Relaxed structures from a DFT study of interstitial H near the interface of Al2SiO5 on GaN(0001)

They can include metastable forms and reference structures, such as a clean host or a free molecule. Learned potentials proposed many of the starting structures, and made any amorphous part.

A periodic cell (Al30Ga75H5N75O76Si15, charge +1), relaxed in r2SCAN:
276
Lattice="11.4785 0 0 -0.4415 11.47 0 0.5053 -0.5656 23.5528" pbc="T T T"
N 3.589 0.924 0.031
N 7.237 8.605 0.045
N 0.995 10.135 0.04
N 0.471 1.663 0.066
N 2.697 3.964 0.088
N 8.076 5.552 0.077
N 10.282 7.846 0.064
N 9.383 10.871 0.08
Ga 8.46 0.722 0.502
Ga 5.386 1.494 0.495
Ga 3.637 7.532 0.541
Ga 7.573 3.735 0.553
Ga 4.509 4.517 0.581
Ga 1.419 5.296 0.632
Ga 9.876 6.006 0.612
Ga 6.696 6.825 0.625
Ga 5.849 9.831 0.565
Ga 2.817 10.555 0.591
Ga 2.247 2.193 0.691
Ga 10.69 3.003 0.655
Ga 0.585 8.331 0.656
Ga 8.937 9.08 0.722
Ga -0.329 11.378 0.72
N 8.475 0.687 2.486
N 5.4 1.446 2.479
N 7.601 3.741 2.521
N 3.619 7.56 2.537
N 5.85 9.88 2.532
N 2.296 2.192 2.617
N 10.694 2.979 2.601
N 4.513 4.499 2.554
N 1.43 5.295 2.585
N 9.828 6.038 2.572
N 6.726 6.809 2.583
N 0.565 8.332 2.591
N 8.95 9.099 2.641
N 2.761 10.617 2.555
N -0.342 11.377 2.639
Ga 6.718 0.187 3.167
Ga 3.648 0.923 3.192
Ga 0.533 1.699 3.249
Ga 8.913 2.468 3.173
Ga 5.836 3.229 3.159
Ga 2.754 3.997 3.192
Ga 11.146 4.768 3.214
Ga 8.048 5.527 3.181
Ga 4.949 6.288 3.171
Ga 1.888 7.062 3.232
Ga 10.278 7.816 3.229
Ga 7.159 8.592 3.202
Ga 4.082 9.339 3.174
Ga 1.009 10.113 3.234
Ga 9.354 10.896 3.223
N 6.726 0.183 5.136
N 8.929 2.464 5.136
N 5.838 3.232 5.123
N 8.051 5.526 5.144
N 4.952 6.292 5.135
N 4.077 9.351 5.143
N 3.636 0.929 5.155
N 0.544 1.694 5.2
N 2.749 3.989 5.155
N 11.149 4.76 5.164
N 1.875 7.063 5.181
N 10.274 7.829 5.18
N 7.162 8.593 5.159
N 0.997 10.119 5.186
N 9.371 10.889 5.175
Ga 11.583 -0.093 5.821
Ga 8.49 0.689 5.785
Ga 5.395 1.458 5.768
Ga 2.319 2.209 5.804
Ga 10.694 2.978 5.78
Ga 7.601 3.739 5.759
Ga 4.515 4.513 5.766
Ga 1.439 5.273 5.788
Ga 9.822 6.037 5.771
Ga 6.712 6.802 5.767
Ga 3.649 7.569 5.794
Ga 0.562 8.341 5.823
Ga 8.928 9.096 5.788
Ga 5.834 9.864 5.781
Ga 2.764 10.617 5.815
N 8.508 0.686 7.747
N 5.382 1.468 7.723
N 10.704 2.978 7.742
N 7.604 3.735 7.723
N 4.508 4.516 7.725
N 1.443 5.278 7.741
N 9.835 6.038 7.719
N 6.708 6.802 7.726
N 3.65 7.568 7.747
N 5.832 9.869 7.743
N 11.58 -0.101 7.795
N 2.313 2.204 7.782
N 0.573 8.357 7.783
N 8.932 9.089 7.751
N 2.759 10.613 7.789
Ga 6.715 0.198 8.31
Ga 11.16 4.766 8.343
Ga 8.056 5.538 8.301
Ga 3.645 0.92 8.404
Ga 0.534 1.693 8.377
Ga 8.941 2.48 8.351
Ga 5.822 3.253 8.353
Ga 2.758 4.008 8.383
Ga 4.946 6.285 8.398
Ga 1.895 7.059 8.387
Ga 10.279 7.822 8.357
Ga 7.156 8.584 8.365
Ga 4.081 9.327 8.43
Ga 9.366 10.857 8.399
Ga 1.004 10.132 8.466
N 6.713 0.244 10.241
N 8.078 5.547 10.235
N 8.956 2.487 10.343
N 5.813 3.273 10.31
N 11.175 4.762 10.303
N 1.899 7.057 10.327
N 10.307 7.811 10.299
N 7.142 8.578 10.319
N 3.645 0.911 10.387
N 0.514 1.684 10.354
N 2.744 4.009 10.357
N 4.937 6.265 10.364
N 4.09 9.301 10.394
N 9.331 10.844 10.405
N 0.997 10.164 10.495
Ga 8.455 0.691 10.838
Ga 7.593 3.799 10.837
Ga 5.404 1.476 10.921
Ga 2.299 2.209 10.871
Ga 10.728 3.014 10.926
Ga 9.834 6.04 10.851
Ga 6.717 6.777 10.883
Ga 0.581 8.318 10.941
Ga 5.852 9.904 10.915
Ga 11.513 -0.074 11.036
Ga 4.496 4.517 11.044
Ga 1.44 5.304 10.96
Ga 8.915 9.004 11.008
Ga 3.638 7.525 11.122
Ga 2.833 10.586 11.128
H 9.023 8.649 12.492
O 6.132 10.571 12.568
O 2.22 2.129 12.738
O 7.6 3.8 12.699
O 9.786 5.672 12.703
O 6.833 6.368 12.669
O 5.439 1.825 12.796
O 0.893 8.162 12.765
O 11.128 0.348 12.917
O 8.533 1.225 12.922
H 9.169 1.974 12.877
O 11.018 3.113 12.888
O 4.157 4.169 12.92
O 1.163 5.421 12.864
O 3.517 7.07 12.897
O 3.373 10.4 12.887
Al 0.631 1.783 13.512
Al 7.015 2.316 13.454
Al 11.117 4.809 13.494
Al 8.19 5.438 13.505
Al 3.84 2.265 13.606
Al 2.094 6.658 13.794
Al 9.695 -0.006 14.011
O 8.125 10.092 14.012
Si 6.439 10.126 14.06
Al 6.33 7.051 14.248
Si 0.518 8.855 14.18
O 5.882 8.674 14.433
O 10.458 9.112 14.444
O 1.364 10.203 14.412
Si 2.903 10.786 14.37
Si 4.246 4.787 14.452
O 3.46 0.889 14.606
O 8.111 7.057 14.605
O 5.532 5.624 14.846
O 8.733 4.483 14.879
Al 8.831 8.637 14.859
O 7.12 2.392 15.11
O 4.066 3.267 15.139
O 2.916 5.532 15.104
O 1.049 7.543 15.076
O 6.471 -0.284 15.17
O 0.787 1.734 15.183
O 11.182 5.213 15.269
O 9.787 0.699 15.536
O 3.562 10.283 15.843
Si 9.751 4.735 16.035
O 8.594 9.243 16.419
Al 11.547 6.737 16.469
Al 1.042 0.818 16.569
Si 6.658 2.439 16.604
Al 5.608 -0.362 16.667
O 5.284 1.532 16.837
Al 3.598 2.424 16.769
O 10.095 3.342 16.844
O 0.746 10.57 16.85
O 1.777 3.515 16.97
Al 2.777 5.063 16.984
O 9.69 6.101 16.954
Al 9.489 1.368 17.061
O 6.605 3.9 17.227
O 2.674 0.978 17.284
O 1.453 6.193 17.429
O 11.123 8.158 17.393
Al 2.648 10.642 17.387
O 7.754 1.587 17.532
Al 11.715 3.237 17.702
O 3.882 6.614 17.687
O 6.702 6.791 17.72
O 4.005 3.901 17.76
Si 8.133 9.707 17.846
O 6.521 10.14 17.766
O 11.315 1.39 17.896
Si 0.377 9.425 17.96
Al 8.417 6.731 18.239
O 2.012 9.058 18.177
O 4.197 10.818 18.22
O 9.361 -0.28 18.254
Si 5.314 6.906 18.519
Al 2.413 7.337 18.459
Al 5.56 4.09 18.607
O 8.436 8.443 18.824
O 11.305 4.12 19.136
Al 5.426 10.069 19.227
O 11.247 10.197 19.204
Al 10.75 0.147 19.273
O 8.81 5.299 19.268
O 4.952 8.311 19.263
Al 7.539 1.726 19.4
O 9.17 2.533 19.403
O 5.381 5.596 19.549
O 6.198 2.817 19.637
Si 9.754 4.08 19.651
O 7.084 0.081 19.975
O 2.062 6.962 20.056
O 10.679 0.899 20.918
O 5.347 10.018 21.086
O 1.74 -0.374 21.298
O 7.679 1.99 21.336
O 1.415 2.566 21.308
O 10.123 3.798 21.276
O 2.327 4.724 21.309
O 9.385 7.295 21.296
O 6.351 7.499 21.342
O 8.042 9.851 21.34
O 4.612 2.614 21.417
O 2.927 9.044 21.361
Si 6.243 2.938 21.518
O 6.697 4.481 21.497
Al 5.668 5.877 21.509
O 0.277 6.018 21.471
Si 2.419 6.352 21.499
O 4.051 6.679 21.504
Al 4.604 8.435 21.541
O 0.229 8.645 21.451
Si 6.754 10.794 21.482
Al 9.443 2.135 21.563
Al 0.461 4.229 21.579
Al 7.93 8.134 21.696
Al 0.835 0.99 21.765
Al 3.051 3.203 21.794
Si 1.516 9.59 21.815
Si 10.87 7.312 21.858
H 4.044 0.36 22.563
H 8.541 5 22.61
H 9.893 10.228 22.614
N 7.181 -0.343 23.254
N 9.469 1.932 23.447
N 6.319 2.691 23.418
N 2.314 6.521 23.373
N 11.691 4.167 23.517
N 5.475 5.716 23.531
N 4.629 8.736 23.5

A periodic cell (Al30Ga75H5N75O76Si15, charge -1), relaxed in r2SCAN:
276
Lattice="11.4785 0 0 -0.4415 11.47 0 0.5053 -0.5656 23.5528" pbc="T T T"
N 3.56 0.896 0.009
N 0.455 1.658 0.038
N 2.683 3.946 0.029
N 10.259 7.846 0.043
N 7.203 8.592 0.017
N 0.958 10.124 0.031
N 9.344 10.867 0.04
N 8.042 5.544 0.07
Ga 8.418 0.726 0.446
Ga 5.354 1.481 0.485
Ga 7.537 3.717 0.522
Ga 4.5 4.477 0.528
Ga 3.612 7.471 0.541
Ga 10.665 3.004 0.606
Ga 1.393 5.274 0.575
Ga 9.855 5.988 0.57
Ga 6.666 6.811 0.598
Ga 0.569 8.307 0.637
Ga 5.817 9.808 0.56
Ga 2.787 10.526 0.584
Ga 2.228 2.184 0.654
Ga 8.901 9.072 0.693
Ga -0.367 11.375 0.692
N 8.449 0.67 2.443
N 5.377 1.425 2.465
N 7.575 3.72 2.495
N 4.499 4.472 2.515
N 1.413 5.27 2.541
N 9.812 6.019 2.535
N 3.603 7.524 2.528
N 5.828 9.855 2.521
N 2.742 10.593 2.543
N 2.283 2.174 2.583
N 10.675 2.965 2.559
N 6.703 6.79 2.559
N 0.55 8.308 2.569
N 8.927 9.082 2.611
N -0.365 11.361 2.61
Ga 6.699 0.165 3.147
Ga 8.894 2.448 3.139
Ga 5.815 3.207 3.147
Ga 3.629 0.903 3.178
Ga 0.515 1.687 3.215
Ga 2.741 3.98 3.165
Ga 11.13 4.749 3.184
Ga 8.031 5.505 3.153
Ga 4.935 6.255 3.16
Ga 1.868 7.031 3.217
Ga 10.257 7.795 3.201
Ga 7.139 8.569 3.189
Ga 4.064 9.308 3.165
Ga 0.986 10.092 3.213
Ga 9.328 10.882 3.196
N 6.71 0.153 5.11
N 3.628 0.905 5.137
N 8.916 2.438 5.102
N 5.823 3.206 5.11
N 2.743 3.971 5.128
N 11.139 4.739 5.132
N 8.04 5.501 5.114
N 4.942 6.263 5.12
N 10.261 7.803 5.147
N 7.149 8.566 5.138
N 4.067 9.318 5.129
N 9.355 10.869 5.142
N 0.537 1.677 5.161
N 1.865 7.037 5.165
N 0.985 10.092 5.159
Ga 7.592 3.714 5.744
Ga 11.572 -0.112 5.79
Ga 8.47 0.665 5.771
Ga 5.391 1.427 5.766
Ga 2.311 2.191 5.783
Ga 10.682 2.955 5.755
Ga 4.506 4.489 5.771
Ga 1.428 5.246 5.779
Ga 9.809 6.013 5.756
Ga 6.703 6.773 5.76
Ga 3.641 7.537 5.797
Ga 0.546 8.313 5.81
Ga 8.919 9.072 5.769
Ga 5.825 9.836 5.78
Ga 2.754 10.589 5.799
N 11.581 -0.121 7.745
N 8.482 0.655 7.721
N 5.394 1.427 7.718
N 2.319 2.189 7.748
N 10.699 2.951 7.704
N 7.599 3.703 7.697
N 4.51 4.496 7.729
N 1.439 5.248 7.724
N 9.824 6.01 7.697
N 6.707 6.77 7.707
N 3.651 7.531 7.748
N 8.933 9.064 7.713
N 5.831 9.828 7.734
N 0.559 8.326 7.763
N 2.761 10.583 7.761
Ga 0.538 1.671 8.349
Ga 8.939 2.443 8.337
Ga 11.151 4.739 8.337
Ga 8.046 5.505 8.307
Ga 6.71 0.143 8.357
Ga 3.643 0.896 8.382
Ga 5.823 3.219 8.35
Ga 2.757 3.988 8.392
Ga 4.965 6.265 8.437
Ga 1.886 7.031 8.387
Ga 10.259 7.793 8.36
Ga 7.17 8.544 8.369
Ga 4.08 9.297 8.436
Ga 1.001 10.109 8.438
Ga 9.362 10.84 8.369
N 8.062 5.491 10.224
N 6.703 0.151 10.303
N 3.65 0.894 10.34
N 0.54 1.662 10.298
N 8.963 2.445 10.298
N 5.816 3.229 10.303
N 11.172 4.732 10.277
N 1.883 7.036 10.315
N 10.274 7.775 10.298
N 7.186 8.534 10.291
N 9.345 10.844 10.315
N 2.756 3.995 10.367
N 4.977 6.258 10.41
N 4.087 9.271 10.392
N 1.009 10.144 10.439
Ga 7.609 3.732 10.813
Ga 8.466 0.658 10.884
Ga 5.404 1.429 10.918
Ga 2.308 2.183 10.867
Ga 10.732 2.966 10.915
Ga 9.814 5.993 10.857
Ga 0.553 8.307 10.919
Ga 11.517 -0.097 10.98
Ga 1.427 5.286 10.973
Ga 6.769 6.777 11.016
Ga 8.925 9.027 11.024
Ga 5.87 9.8 10.967
Ga 4.518 4.503 11.055
Ga 3.625 7.5 11.133
Ga 2.836 10.579 11.099
H 9.16 9.035 12.533
O 2.309 2.027 12.729
O 7.595 3.664 12.695
O 9.742 5.516 12.675
O 0.722 8.263 12.723
O 6.231 9.84 12.705
O 11.15 0.299 12.824
O 8.332 0.901 12.756
O 5.481 1.759 12.789
O 11.207 3.072 12.765
O 7.139 6.527 12.756
O 3.465 10.612 12.842
O 4.256 4.203 12.941
O 1.153 5.42 12.854
O 3.425 7.11 12.889
Al 7.144 2.079 13.398
Al 8.089 5.247 13.366
Al 0.655 1.707 13.482
Al 11.108 4.715 13.479
Al 3.917 2.272 13.585
Al 9.562 0.073 13.777
Al 2.128 6.561 13.862
Si 0.593 8.914 14.178
Si 6.572 9.752 14.246
O 8.24 10.05 14.341
O 1.458 10.269 14.332
Si 2.982 10.858 14.354
H 9.732 3.88 14.518
Si 4.396 4.813 14.495
O 3.59 0.955 14.722
O 10.603 9.176 14.683
O 5.639 5.635 14.97
O 6.19 8.373 14.952
O 9.845 1.018 15.146
O 0.926 1.785 15.14
O 7.306 2.409 15.054
O 4.237 3.252 15.11
O 2.976 5.447 15.113
O 8.237 5.437 15.139
O 11.19 5.457 15.118
O 1.204 7.619 15.05
O 5.99 11.002 15.093
Al 6.843 6.865 15.575
Al 9.167 9.177 15.62
Si 9.702 4.878 15.752
O 3.565 10.265 15.819
O 8.377 7.751 16.184
Al 11.539 6.8 16.394
Si 6.811 2.372 16.547
Al 1.135 1.061 16.636
Al 9.59 1.716 16.636
Al 3.876 2.268 16.612
Al 5.212 10.976 16.635
O 9.991 3.5 16.748
O 5.481 1.407 16.792
O 0.774 10.753 16.829
O 9.122 10.332 16.93
O 1.557 3.61 17.048
Al 2.708 4.989 16.981
O 9.949 5.998 17.007
O 6.618 3.812 17.176
O 2.779 1.058 17.312
O 11.06 8.296 17.259
Al 2.624 10.671 17.331
O 7.976 1.577 17.427
O 1.426 6.242 17.364
O 6.577 6.709 17.453
O 4 3.773 17.673
O 3.816 6.543 17.673
O 11.165 1.512 17.803
Al 11.511 3.468 17.757
O 6.545 10.223 17.82
Al 8.536 6.936 17.893
Si 0.295 9.573 17.868
O 1.912 9.107 18.133
Si 8.162 10.021 18.179
O 4.165 10.741 18.169
Si 5.266 6.833 18.426
Al 2.353 7.371 18.38
Al 5.57 3.965 18.554
O 8.37 8.527 18.78
O 8.989 -0.059 19.095
O 5.005 8.257 19.142
O 11.125 10.365 19.091
O 8.724 5.491 19.172
Al 5.345 10.042 19.245
Al 10.673 0.353 19.268
Al 7.684 1.504 19.347
O 11.204 4.23 19.284
O 5.433 5.53 19.447
O 9.105 2.687 19.491
O 6.302 2.7 19.564
Si 9.587 4.265 19.696
O 6.703 0.088 20.041
O 2.046 6.976 19.983
O 10.73 1.048 20.925
O 5.239 9.889 21.119
O 1.429 2.569 21.248
O 2.269 4.734 21.241
O 1.764 -0.381 21.283
O 7.686 1.85 21.327
O 4.608 2.698 21.298
O 9.987 3.967 21.335
O 9.358 7.32 21.29
O 6.309 7.435 21.334
O 7.893 9.841 21.306
Si 6.271 2.867 21.381
Al 0.403 4.261 21.443
O 6.732 4.418 21.425
Al 5.665 5.8 21.441
Si 2.363 6.363 21.436
O 4.025 6.598 21.438
O 0.16 8.701 21.419
O 2.864 8.923 21.402
Al 9.421 2.228 21.509
O 0.303 6.086 21.456
Si 6.598 10.769 21.487
Al 4.562 8.336 21.605
Al 0.862 1.006 21.736
Al 3.037 3.232 21.725
Al 7.871 8.122 21.656
Si 10.842 7.347 21.84
Si 1.485 9.579 21.811
H 4.017 0.323 22.541
H 8.518 4.981 22.603
H 9.871 10.22 22.574
N 7.11 -0.38 23.26
N 2.299 6.505 23.344
N 9.442 1.941 23.412
N 6.297 2.651 23.36
N 11.67 4.163 23.445
N 5.459 5.676 23.485
N 4.593 8.682 23.526

A periodic cell (Al30Ga75H5N75O76Si15, charge -1), relaxed in r2SCAN:
276
Lattice="11.4785 0 0 -0.4415 11.47 0 0.5053 -0.5656 23.5528" pbc="T T T"
N 3.574 0.89 0.015
N 0.457 1.638 0.049
N 7.223 8.583 0.006
N 0.987 10.105 0.033
N 2.688 3.931 0.065
N 8.062 5.53 0.068
N 10.277 7.825 0.059
N 9.369 10.848 0.062
Ga 8.439 0.694 0.493
Ga 5.368 1.462 0.491
Ga 7.551 3.709 0.536
Ga 3.631 7.499 0.527
Ga 5.835 9.803 0.541
Ga 10.672 2.979 0.634
Ga 4.499 4.481 0.565
Ga 1.41 5.263 0.617
Ga 9.869 5.978 0.592
Ga 6.686 6.809 0.603
Ga 2.813 10.52 0.576
Ga 2.233 2.163 0.673
Ga 0.579 8.303 0.651
Ga 8.917 9.055 0.697
Ga -0.342 11.352 0.701
N 8.456 0.665 2.469
N 5.38 1.426 2.466
N 7.581 3.725 2.501
N 4.496 4.482 2.534
N 9.817 6.023 2.548
N 3.606 7.54 2.521
N 5.834 9.859 2.508
N 2.749 10.598 2.538
N 2.283 2.174 2.596
N 10.678 2.962 2.578
N 1.419 5.277 2.566
N 6.709 6.797 2.56
N 0.554 8.314 2.58
N 8.933 9.08 2.614
N -0.355 11.358 2.615
Ga 5.815 3.211 3.144
Ga 6.697 0.165 3.15
Ga 3.631 0.905 3.183
Ga 0.517 1.683 3.229
Ga 8.895 2.451 3.151
Ga 2.74 3.979 3.18
Ga 11.132 4.752 3.195
Ga 8.034 5.515 3.155
Ga 4.936 6.271 3.159
Ga 1.876 7.044 3.223
Ga 10.262 7.801 3.213
Ga 7.144 8.578 3.19
Ga 4.07 9.32 3.164
Ga 0.996 10.098 3.222
Ga 9.341 10.876 3.201
N 6.698 0.169 5.105
N 3.618 0.924 5.138
N 8.906 2.455 5.103
N 5.81 3.223 5.097
N 2.731 3.984 5.133
N 11.134 4.756 5.135
N 8.037 5.527 5.106
N 4.936 6.285 5.118
N 7.146 8.589 5.14
N 4.06 9.342 5.126
N 9.358 10.878 5.14
N 0.529 1.688 5.168
N 1.86 7.058 5.167
N 10.259 7.825 5.157
N 0.981 10.115 5.167
Ga 7.576 3.742 5.72
Ga 11.563 -0.093 5.808
Ga 8.465 0.67 5.75
Ga 5.379 1.448 5.761
Ga 2.299 2.206 5.795
Ga 10.676 2.972 5.755
Ga 4.494 4.505 5.76
Ga 1.422 5.266 5.78
Ga 9.806 6.032 5.754
Ga 6.7 6.796 5.754
Ga 3.634 7.564 5.79
Ga 0.545 8.339 5.816
Ga 8.916 9.093 5.78
Ga 5.816 9.857 5.778
Ga 2.746 10.613 5.808
N 8.471 0.658 7.681
N 5.37 1.465 7.706
N 10.675 2.98 7.691
N 7.565 3.758 7.654
N 4.482 4.521 7.711
N 1.427 5.282 7.721
N 9.819 6.044 7.689
N 6.697 6.804 7.702
N 3.636 7.574 7.736
N 8.923 9.098 7.73
N 5.81 9.863 7.73
N 11.556 -0.085 7.763
N 2.294 2.217 7.756
N 0.557 8.369 7.766
N 2.74 10.625 7.768
Ga 6.7 0.191 8.328
Ga 8.884 2.465 8.26
Ga 5.808 3.257 8.336
Ga 11.139 4.761 8.331
Ga 8.046 5.536 8.29
Ga 3.623 0.937 8.4
Ga 0.508 1.712 8.374
Ga 2.733 4.012 8.393
Ga 4.939 6.289 8.388
Ga 1.876 7.066 8.379
Ga 10.262 7.825 8.351
Ga 7.15 8.585 8.354
Ga 4.056 9.341 8.431
Ga 9.344 10.878 8.403
Ga 0.98 10.16 8.46
N 8.829 2.463 10.147
N 8.078 5.551 10.217
N 6.682 0.212 10.254
N 0.489 1.734 10.318
N 5.791 3.284 10.28
N 11.162 4.759 10.261
N 4.943 6.279 10.347
N 1.887 7.081 10.309
N 10.294 7.819 10.283
N 7.152 8.578 10.293
N 3.622 0.947 10.36
N 2.722 4.029 10.37
N 4.057 9.33 10.393
N 9.316 10.885 10.378
N 0.975 10.219 10.46
Ga 7.593 3.785 10.805
Ga 8.424 0.732 10.9
Ga 5.394 1.483 10.904
Ga 2.257 2.225 10.908
Ga 10.57 2.994 10.896
Ga 9.846 6.032 10.85
Ga 6.731 6.784 10.883
Ga 0.565 8.366 10.909
Ga 5.845 9.884 10.906
Ga 4.491 4.526 11.021
Ga 1.4 5.327 10.955
Ga 8.92 9.047 10.997
Ga 11.487 0.002 11.055
Ga 3.634 7.545 11.086
Ga 2.803 10.637 11.13
H 10.124 2.948 12.336
H 9.102 8.779 12.49
O 6.122 10.258 12.624
O 7.582 3.844 12.663
O 9.856 5.688 12.698
O 6.909 6.441 12.672
O 0.941 8.377 12.696
O 8.34 1.062 12.781
O 5.497 1.829 12.766
O 2.313 2.029 12.771
O 1.206 5.638 12.844
O 11.14 0.452 12.905
O 4.202 4.204 12.901
O 3.643 7.17 12.879
O 3.355 10.676 12.903
Al 7.155 2.272 13.376
Al 8.252 5.428 13.467
Al 3.934 2.258 13.579
Al 11.225 4.98 13.617
Al 0.71 1.814 13.692
Al 9.556 0.244 13.836
O 11.505 3.354 13.814
Al 2.303 6.657 13.812
Si 6.553 10.068 14.127
O 8.249 10.116 14.091
Si 0.651 8.907 14.17
Al 6.458 7.074 14.291
Si 4.376 4.774 14.443
Si 2.931 10.902 14.434
O 1.418 10.281 14.474
O 8.223 7.083 14.602
O 10.63 8.817 14.647
O 6.025 8.66 14.699
O 3.644 0.995 14.804
O 5.635 5.639 14.835
O 8.759 4.523 14.884
O 1.387 7.653 15.034
Al 8.939 8.654 14.955
O 7.171 2.402 15.056
O 4.239 3.264 15.105
O 3.018 5.485 15.09
O 6.536 -0.289 15.171
O 1.05 1.356 15.256
O 11.079 5.613 15.348
O 9.764 0.896 15.385
O 3.601 10.293 15.867
Si 9.689 4.945 16.065
Al 0.311 6.937 16.34
O 8.693 9.22 16.538
Al 3.804 2.202 16.583
Si 6.756 2.411 16.558
Al 5.247 10.998 16.669
Al 1.14 0.859 16.804
Al 9.591 1.71 16.823
O 5.449 1.431 16.865
O 10.118 3.508 16.852
O 1.629 3.569 16.97
Al 2.769 4.957 16.954
O 0.833 10.59 16.979
O 9.41 6.114 17.101
O 6.603 3.851 17.217
O 2.792 0.984 17.431
O 1.509 6.2 17.385
O 11.205 8.151 17.43
Al 2.696 10.617 17.433
O 7.919 1.643 17.494
O 3.988 3.744 17.66
O 3.881 6.526 17.711
Al 11.656 3.358 17.796
O 6.63 6.734 17.78
O 6.513 10.031 17.772
O 11.233 1.449 17.912
Si 8.139 9.641 17.942
Si 0.428 9.422 18.039
O 2.06 9.026 18.249
O 4.241 10.757 18.237
Al 8.304 6.671 18.353
O 9.259 -0.407 18.47
Al 2.438 7.292 18.467
Al 5.511 3.981 18.567
Si 5.263 6.819 18.577
O 8.33 8.367 18.946
Al 5.434 9.999 19.241
O 11.253 10.216 19.247
Al 10.674 0.124 19.28
O 11.251 4.152 19.285
O 4.887 8.232 19.331
Al 7.568 1.652 19.352
O 8.703 5.286 19.446
O 9.146 2.541 19.519
O 6.217 2.744 19.619
O 5.315 5.472 19.567
Si 9.68 4.095 19.776
O 7.013 0.037 19.951
O 2.051 6.912 20.056
O 10.667 0.873 20.933
O 5.354 9.956 21.099
O 1.763 -0.396 21.31
O 1.401 2.53 21.282
O 2.309 4.684 21.299
O 9.392 7.287 21.302
O 6.358 7.418 21.313
O 8.03 9.852 21.349
O 7.643 1.871 21.356
O 4.594 2.567 21.384
O 10.075 3.784 21.381
O 0.231 8.623 21.441
O 2.92 8.995 21.359
Si 6.232 2.864 21.485
Al 0.439 4.199 21.543
O 6.695 4.405 21.498
Al 5.662 5.801 21.502
O 0.273 5.996 21.481
Si 2.407 6.31 21.5
O 4.043 6.62 21.506
Al 4.598 8.372 21.501
Si 6.735 10.788 21.475
Al 9.411 2.095 21.556
Al 7.919 8.119 21.639
Al 0.823 0.956 21.749
Al 3.036 3.163 21.771
Si 1.52 9.561 21.812
Si 10.873 7.294 21.858
H 4.03 0.327 22.547
H 8.531 4.973 22.601
H 9.87 10.212 22.595
N 7.157 -0.374 23.255
N 9.446 1.9 23.444
N 6.297 2.65 23.406
N 2.305 6.489 23.366
N 11.689 4.14 23.503
N 5.469 5.678 23.518
N 4.619 8.695 23.479
